| formula | symmetry | case | method | remark | DOS near E_F (about ±0.2 eV) [states/eV per atom] |
|---|---|---|---|---|---|
| ZrIrSi(1 0 0) slab | #62 | slab thickness = 9.8 Å | vdW-DF2 | - | 0.591 |
| YbAl2Ge2(0001) slab | #164 | slab thickness = 13.5 Å | r²SCAN | doubtful | 2.032 |